Compound, Symmetry, System, Method, Result
AuSbTe2, R3m, -1.5% biaxial strain in the (11-20) plane, GGA-PBE, V/N 27.5 Å³ per atom
ordered Mg0.25Cd0.5Zn0.25S, "Pm, #6", +2.4% biaxial strain parallel to (001), GGA-PBEsol, minimum optical phonon frequency ω_min at the Γ point (imaginary modes negative) 46.91 cm⁻¹; mean clamped-ion dielectric constant 5.615; long-wavelength index of refraction (isotropic average) 2.369
PbSi5Ge6, P3m1, -1.5% uniaxial strain along [0001], GGA-PBE, "near-Fermi-level density of states (DOS, window half-width ≈ 0.4 eV) 0.132 states/eV per atom; strain-induced change in total energy 2.222 meV per atom; stress along the uniaxial loading direction (positive for tension) -2.039 GPa"
ZrNbCN, "Pmm2, #25", -, r²SCAN, "near-Fermi-level density of states (DOS, window half-width ≈ 0.2 eV) 0.695 states/eV per atom; mean magnitude of the group velocity on the Fermi surface 3.152 10⁵ m/s"